DFT results

fluorinated α-phase Al2O3(0001) with 15.3 F per square nanometre, reaction Al* + F* + Hdmae(g) → Al(dmae)* + HF(g) (dmae = 2-dimethylaminoethoxide) at a top Al atom (originally bonded to 3 O and 3 F), 1.37 nm² surface cell / rev-vdW-DF2//r2SCAN+rVV10 (remark: not checked against measurements) / reaction energy of the ligand's uptake 0.09 eV